Crystal  Theory  Computed bandgap energy [eV]
layered lithium trititanate  r2SCAN+rVV10  3.55